Computed values

CdPb2S5Sn2 (R-3m, rhombohedral) (+1.5% biaxial strain in the (0001) plane, other dimensions held) was studied in r2SCAN+rVV10, where its theoretical band gap equals 0.45 eV.